First-principles data

crystal & symmetry & case & functional & result \\
\hline
monoclinic RbAlP (rubidium aluminum phosphide) & C2/m & -0.8% uniaxial strain along [010] & HSE & maximum first-shell Rb–neighbour separation r$_{max}$ 3.963 Å; ⟨ε$_⊥$⟩ 0.178 % \\
orthorhombic CsRb$_3$P$_2$Br$_{10}$ & Pmm2 & at 0.5 GPa & HSE & maximum first-shell Rb–neighbour separation r$_{max}$ 3.928 Å; volume change -4.565 % \\
orthorhombic RbAuSe (rubidium gold selenide) & Cmcm & +1% biaxial strain in the (001) plane & GGA-PBEsol & maximum first-shell Rb–neighbour separation r$_{max}$ 4.082 Å; out-of-plane strain normal to (001) -0.859 % \\